Computed values

[r²SCAN] A15 SnTa3: enthalpy of formation = -0.1 eV atom⁻¹